Simulation summary

1. amorphous SiO2 on an amorphous InGaZnO4 substrate (structural model 2), mean line of the regular In atoms inside the amorphous InGaZnO4 in a stack: PBEsol on HSE06 geometries (remark: one small model of the interface) standard deviation of the initial-state In 3d core-level shift across atoms 0.25 eV
2. HfO2 on In-terminated InP(001), mean line of the regular In atoms inside the InP in a stack: PBEsol on HSE06 geometries (remark: one small model of the interface) standard deviation of the initial-state In 3d core-level shift across atoms 0.05 eV
3. epitaxial In0.5Ga0.5P on GaAs(001) with no misfit strain relaxation, mean line of the regular In atoms inside the In0.5Ga0.5P in a stack: PBEsol on HSE06 geometries (remark: one small model of the interface; the alloy is an ordered stand-in) standard deviation of the initial-state In 3d core-level shift across atoms 0.01 eV
4. amorphous HfO2 film on amorphous InGa3Zn2O8, mean line of the regular In atoms inside the amorphous InGa3Zn2O8 in a stack: PBEsol on HSE06 geometries (remark: one small model of the interface) standard deviation of the initial-state In 3d core-level shift across atoms 0.11 eV